DFT results

## one Ag atom on free-standing monolayer 1T-TiS2 with one S vacancy in the upper face, where it lands from below
r²SCAN+rVV10 results
Bader charge of Ag: 0.56 e
Hirshfeld moment of Ag: 0.00 μB
net spin moment: 3 μB
shortest Ag-S distance: 2.54 Å
shortest Ag-Ti distance: 2.87 Å

## a-InGaZnO (In:Ga:Zn = 3:1:2), O atom (of a hydroxyl; neighbours Zn at 1.97 Å (which has 5 O), In at 2.31 Å (5 O), In at 2.34 Å (5 O); H at 0.998 Å; 1.0 Å from the defect) at interstitial H (charge +1; as a hydroxyl; nearest metals Zn at 2.3 Å, Zn at 2.3 Å, In at 2.6 Å, In at 2.9 Å and In at 3.0 Å), 1 eV broadening, energy scale calibrated to ZnO's measured peak
r²SCAN with a full core hole results
remark: such values missed their lab check; a learned potential made the glass
onset of the O K-edge absorption (where the cross-section reaches 0.25 Mb): 533.16 eV
centroid of the O K-edge absorption (over 528 to 548 eV): 539.30 eV
peak energy of the O K-edge absorption (1st of 4 peaks): 535.1 eV
peak energy of the O K-edge absorption (2nd of 4 peaks): 537.0 eV
peak energy of the O K-edge absorption (3rd of 4 peaks): 539.5 eV
peak energy of the O K-edge absorption (4th of 4 peaks): 546.3 eV

## gas-phase dissociative ionization e⁻ + SiMeBr2 → SiMeBr⁺ + Br + 2 e⁻
B2GP-PLYP-D3(BJ)//ωB97X-D3(BJ) results
remark: not checked against measurements
thermochemical threshold energy at 0 K: 11.05 eV

## SiHI2 adsorbed on Si-terminated tetragonal MoSi2(112) precovered with 16.9 Si per nm², 1.24 nm² cell
RPBE//rev-vdW-DF2 results
remark: the same calculation in rev-vdW-DF2 missed its lab check on clean surfaces; the surface itself rearranges; the layer rearranges into a lower form than its reference; an adsorbed state may be short-lived; the layer has a lower arrangement that the search missed
change in adsorption energy from the clean surface (positive if weaker): 0.22 eV

## single gas-phase pair of neutral Be and Co atoms, lowest electronic state found, relative to the separate atoms
scalar-relativistic PBE0 results
remark: not checked against measurements
interaction energy (1.4 Å apart): 1.566 eV
interaction energy (1.5 Å apart): 0.634 eV
interaction energy (1.6 Å apart): 0.098 eV

## non-polar orthorhombic (Pbcn) HfO2 with Si on 6.25% of the cation sites, clamped to the polar phase's (111) plane at +1% biaxial strain, in its own lowest orientation, one quasi-random Hf30Si2O64 cell
r²SCAN+rVV10 results
mean Bader charge of Si: 3.31 e
mean Bader charge of Hf: 2.73 e
mean Bader charge of O: -1.39 e

## beta-Si3N4 (P63/m), Mn on Si's site, charge -2, 5 unpaired electrons, no free-carrier scattering, 1e20 defects/cm³, averaged over directions
HSE06 (partly with r²SCAN force constants) + T-matrix and Boltzmann transport results
remark: the same calculation in r2SCAN missed its lab check on dopants that give free carriers; the defect's scattering is probably a little low; leaves out scattering by the defect's spin or reorientation; may not be converged in the phonon mesh; this method makes the pure crystal's conductivity far too high
lattice thermal conductivity at 200 K: 105 W/(m K)
lattice thermal conductivity at 400 K: 59.0 W/(m K)
lattice thermal conductivity at 600 K: 43.3 W/(m K)

## 4H-SiC(0001) with 1 ML of OH atop Si, after OH-to-Cl exchange at 3.1 sites per nm², reaction OH(surface) + HCl(g) → Cl(surface) + H2O(g), 0.98 nm² cell
HSE06//r²SCAN+rVV10 results
remark: r2SCAN+rVV10 missed its lab check on metals; on the hexagonally stacked one of this polytype's two terraces; the starting surface has a lower form
mean reaction energy (from zero up to this coverage): 0.46 eV
mean reaction energy (from 1.0 per nm² up to this coverage): 0.47 eV